AuCu3-type Bi3La by GGA-PBEsol -> DOS within ~0.2 eV of EF 0.561 states/eV per atom